When orthorhombic BaSrPt2Ni2 (space group Imm2, No. 44) is calculated with DFT-PBEsol, the density of states N(E) averaged over approximately EF ± 0.4 eV is 0.631 states/eV per atom, the max. Γ phonon freq. (computed cell) is 192.5 1/cm and the energy of mixing ΔE_mix (reference states: SrPtNi and BaPtNi, both in space group Imma) is 12.71 meV atom⁻¹.